BaGe$_2$Ni$_2$O$_7$ in I4/mmm; r²SCAN (remark: not the ground state); lowest optical phonon at the zone centre (negative if imaginary): 55.15 cm⁻¹
hcp Fe in P63/mmc, +0.75% shear strain between [0001] and [1-100]; HSE06; lowest optical phonon at the zone centre (negative if imaginary): 253.7 cm⁻¹
CrB-type GeY, -1.2% uniaxial strain along [100]; HSE06; lowest optical phonon at the zone centre (negative if imaginary): 111.5 cm⁻¹
ordered Ba$_{0.8}$Ca$_{0.2}$Se in R-3m, +2.25% shear strain between [0001] and [1-100]; r²SCAN; lowest optical phonon at the zone centre (negative if imaginary): 39.97 cm⁻¹
MoTe$_4$V in P-6m2, -3% uniaxial strain along [1-100]; r2SCAN+rVV10; lowest optical phonon at the zone centre (negative if imaginary): 22.15 cm⁻¹
Ag$_2$GeTe$_4$Zn in I-4; GGA-PBEsol; lowest optical phonon at the zone centre (negative if imaginary): 28.56 cm⁻¹
CuSbSr in P-6m2; LDA; lowest optical phonon at the zone centre (negative if imaginary): 82.67 cm⁻¹
MgScTi in P3m1; r²SCAN; lowest optical phonon at the zone centre (negative if imaginary): 103.0 cm⁻¹
L12 AgPt$_3$; HSE06; lowest optical phonon at the zone centre (negative if imaginary): 125.2 cm⁻¹
ordered MoS$_{1.75}$Te$_{0.25}$ in R3m; GFN1-xTB (tight binding); lowest optical phonon at the zone centre (negative if imaginary): -117.4 cm⁻¹
strontium metaphosphate in C2/m; PET-MAD-S 1.6 (machine-learned potential); lowest optical phonon at the zone centre (negative if imaginary): -293.1 cm⁻¹
AuCl$_3$CsK$_3$ in Pm-3m, +3% biaxial strain in the (111) plane; GGA-PBEsol; lowest optical phonon at the zone centre (negative if imaginary): 20.04 cm⁻¹; mean electronic relative permittivity: 2.710; long-wavelength refractive index (mean over directions): 1.646; birefringence (extraordinary less ordinary index): -0.005
IrRuS$_6$Sr in P312; HSE06; lowest optical phonon at the zone centre (negative if imaginary): -74.45 cm⁻¹
Cs$_2$PbSb$_2$ in Ibam; PET-OMat-S (machine-learned potential); lowest optical phonon at the zone centre (negative if imaginary): 28.30 cm⁻¹
LaPPd in P6$_3$/mmc; vdW-DF3-opt2; lowest optical phonon at the zone centre (negative if imaginary): 62.73 cm⁻¹
Ba$_2$H$_2$Se in I4/mmm, +0.5% biaxial strain in the (100) plane; HSE06; lowest optical phonon at the zone centre (negative if imaginary): 69.90 cm⁻¹
HfO$_2$Sc$_2$ in Immm, on the lattice of Sc2HfN2; MACE-MPA-0 (machine-learned potential); lowest optical phonon at the zone centre (negative if imaginary): 130.7 cm⁻¹
Ag$_2$BaS$_2$ in I4$_1$/amd; GGA-PBEsol; lowest optical phonon at the zone centre (negative if imaginary): 17.34 cm⁻¹
hafnium triselenide in P2$_1$/m, -0.75% uniaxial strain along [010]; r2SCAN+D3(BJ); lowest optical phonon at the zone centre (negative if imaginary): 49.73 cm⁻¹
Al$_6$As$_3$P$_2$Sb in P-4m2; LDA; lowest optical phonon at the zone centre (negative if imaginary): 57.71 cm⁻¹
Sc$_2$CH$_2$ in P-3m1, on the lattice of Sc2CF2; LDA; lowest optical phonon at the zone centre (negative if imaginary): 200.3 cm⁻¹
Rb2PdS2 in Immm, on the lattice of K2PdS2; GGA-PBEsol; lowest optical phonon at the zone centre (negative if imaginary): 67.31 cm⁻¹; mean electronic relative permittivity: 5.941; long-wavelength refractive index (mean over directions): 2.438
In3GaP2Sb2 in C2, +1% biaxial strain in the (100) plane; MACE-MPA-0 (machine-learned potential); lowest optical phonon at the zone centre (negative if imaginary): 53.73 cm⁻¹
AuNb$_7$ in P4/mmm; HSE06; lowest optical phonon at the zone centre (negative if imaginary): 100.0 cm⁻¹